When a neutral vacancy on the titanium sublattice (VTi) in TiYLaO5 [P1] (supercell size: 32 atoms) is calculated with HSE06 hybrid DFT, the average nearest-neighbor outward relaxation at the defect site is 0.182 Å and the maximum change in position of a host atom is 0.664 Å.

When NiPd7B4 [Cm] is calculated with HSE06 hybrid DFT (remark: doubtful: it includes the strain energy of another functional's geometry), the formation energy is -0.3 eV/atom.

We ran HSE06 hybrid DFT on GaIn4AlP4As2 [Cm] and found that its formation energy is -0.4 eV/atom.

When Zn2Sc [P63/mmc] is calculated with optPBE-vdW, the DOS within ~0.4 eV of EF is 0.874 states/eV per atom.

We ran r2SCAN meta-GGA on Y3Sb2S [P-3m1] and found that its unit cell dimension a is 4.238 Å, its c lattice constant is 10.36 Å, its crystal density is 5.590 g/cm^3, its avg. NN distance rNN is 2.968 Å and its shortest interatomic distance is 2.887 Å.

When oxygen replacing fluorine (OF) (site 1 of 5) in TiZr2NaF11 [C2/m] (sublattice concentration 1/22) is calculated with r2SCAN meta-GGA, the M_tot per cell is 3 μB and the largest on-site spin moment is 1.137 μB.

We ran PBEsol+DMFT on a nanosheet of CrI3 [R-3] (number of layers: 1) and found that its max. long-lived d moment (PM state) is 3.366 μB and its largest instantaneous d-shell moment m_inst is 3.548 μB.

When a (101)-oriented AgAu4Mn surface [P4/mmm] (6.3 Å thick) is calculated with BEEF-vdW (remark: not the ground state), the magnetic moment is 0.7 Bohr magnetons per atom.